Calculated properties

With TASK, we obtain for davemaoite (CaSiO₃) (Pm3̄m, cubic) (-4.5% uniaxial deformation along [001]) a hole mass (harmonic mean over directions) of 0.929 m_e.
With GGA-PBEsol, we obtain for rhombohedral Rb₂PbSe₂O₈ (R3̄m, rhombohedral) a hole mass (harmonic mean over directions) of 2.766 m_e, a shear modulus (Hill average) of 17.41 GPa, a Young's modulus (Hill average) of 45.52 GPa, an elastic constant C11 of 62.39 GPa and an elastic constant C12 of 32.94 GPa.
Calculations on trigonal Al₃InS₄F₄ (P3m1, trigonal) with GAM yield a hole mass (harmonic mean over directions) of 2.244 m_e.
Calculations on triclinic Sc₂Si₄O₁₁ (P1̄, triclinic) with rev-vdW-DF2 (remark: doubtful) yield a hole mass (harmonic mean over directions) of 5.993 m_e.
Calculations on monoclinic C₂H₈N₄O₃ (P2₁/c, monoclinic) (pressure: 0.5 GPa) with TASK (remark: doubtful) yield a hole mass (harmonic mean over directions) of 4.839 m_e.
With HSE, we obtain for elpasolite Cs₂NaYbCl₆ (remark: doubtful) a hole mass (harmonic mean over directions) of 1.890 m_e.
Calculations on cubic Cs₆TaNbS₈ (P4̄3m, cubic) with r²SCAN yield a hole mass (harmonic mean over directions) of 2.188 m_e and a median energy of the optical transitions of 6.688 eV.
With GGA-PBEsol, we obtain for monoclinic Zn₂Cd₄Se₃Te₃ (Cm, monoclinic) a hole mass (harmonic mean over directions) of 0.143 m_e.
Calculations on monoclinic BiSe₂ (C2/m, monoclinic) (-3.6% uniaxial deformation along [010]) with r2SCAN+D3(BJ) yield a hole mass (harmonic mean over directions) of 0.251 m_e, an energy relative to the unstrained cell of 7.167 meV/atom and a uniaxial stress, positive in tension of -2.307 GPa.
With GLLB-SC, we obtain for tetragonal Ca₂B₂SiO₇ (P4̄2₁m, tetragonal) (-1% uniaxial deformation along [100]) (remark: doubtful) a hole mass (harmonic mean over directions) of 3.530 m_e.
Calculations on rhombohedral ordered PbSe₀.₆Te₀.₄ (R3̄m, rhombohedral) with GGA-PBEsol (remark: doubtful) yield a hole mass (harmonic mean over directions) of 0.103 m_e.
Calculations on HCl (Pnma) (at 1.5 GPa) with r2SCAN+D3(BJ) yield a hole mass (harmonic mean over directions) of 1.265 m_e.
Calculations on tetragonal SrCaCu₄O₄ (I4̄m2, tetragonal) ([100]–[001] shear strain: +2.25%) with GGA-PBEsol yield a hole mass (harmonic mean over directions) of 0.591 m_e, an energy relative to the unstrained cell of 0.497 meV/atom and a shear stress of 0.576 GPa.
Calculations on cubic CS₂ (Pa3̄, cubic) with r2SCAN+rVV10 yield a hole mass (harmonic mean over directions) of 1.602 m_e, a shear modulus (Hill average) of 3.54 GPa, a Young's modulus (Hill average) of 9.17 GPa, an elastic constant C11 of 10.89 GPa and an elastic constant C12 of 5.73 GPa.
With GGA-PBEsol, we obtain for tetragonal LiAgIn₂Se₄ (I4̄, tetragonal) ((100) biaxial strain, ε = +2%) a hole mass (harmonic mean over directions) of 0.249 m_e, an energy relative to the unstrained cell of 2.474 meV/atom and a mean in-plane stress, positive in tension of 0.740 GPa.
With r2SCAN+D3(BJ), we obtain for monoclinic C₂I₄ (P2₁/c, monoclinic) (pressure: 2 GPa) a hole mass (harmonic mean over directions) of 1.645 m_e.
Calculations on cubic LiHfRhSn (F4̄3m, cubic) with r²SCAN yield a hole mass (harmonic mean over directions) of 0.557 m_e, a shear modulus (Hill average) of 73.11 GPa, a Young's modulus (Hill average) of 186.9 GPa, an elastic constant C11 of 202.7 GPa and an elastic constant C12 of 109.2 GPa.
Calculations on rhombohedral Cs₃K₂AgSb₂ (R3̄m, rhombohedral) ((101̄0) biaxial strain, ε = -2.4%) with HSE (remark: doubtful) yield a hole mass (harmonic mean over directions) of 1.169 m_e.
With r²SCAN, we obtain for orthorhombic InTaO₄ (Cmcm, orthorhombic) ((001) biaxial strain, ε = -1.6%) a hole mass (harmonic mean over directions) of 1.450 m_e, an energy relative to the unstrained cell of 3.978 meV/atom and a mean in-plane stress, positive in tension of -2.678 GPa.
Calculations on K2FeSe2O6 (R-3m) with OFR2 yield a hole mass (harmonic mean over directions) of 6.522 m_e and a largest spin moment on one atom of 3.572 μB.
With mBEEF, we obtain for tetragonal Pb₄GeSe₅ (I4, tetragonal) a hole mass (harmonic mean over directions) of 0.219 m_e.
With mTASK, we obtain for cubic Sr₂ScAuO₆ (Fm3̄m, cubic) (pressure: 3 GPa) (remark: doubtful) a hole mass (harmonic mean over directions) of 2.200 m_e.
With GGA-PBEsol, we obtain for rhombohedral InAlO₃ (R3c, rhombohedral) a hole mass (harmonic mean over directions) of 2.712 m_e, a shear modulus (Hill average) of 101.3 GPa, a Young's modulus (Hill average) of 256.2 GPa, an elastic constant C11 of 375.1 GPa and an elastic constant C12 of 155.4 GPa.
With HLE16, we obtain for rhombohedral InAl₄PSb₄ (R3m, rhombohedral) (remark: doubtful: the gap is so narrow that the bands may be inverted) a hole mass (harmonic mean over directions) of 0.168 m_e.